DFT results

vacancy-compensated Y-doped HfO2 in the antipolar Pbca structure, 6.25% Y on cation sites, 1.56% V_O on O sites, in-plane lattice fixed to the polar phase's (111) plane at -2% biaxial strain, most stable orientation of this phase, one Hf30Y2O63 special quasirandom structure / r2SCAN+rVV10 / effective coordination number around Y 6.9 / mean interatomic distance from Y to its bonded neighbors 2.264 Å / effective coordination number around Hf 6.7 / mean interatomic distance from Hf to its bonded neighbors 2.114 Å / effective coordination number around O 3.4 / mean interatomic distance from O to its bonded neighbors 2.119 Å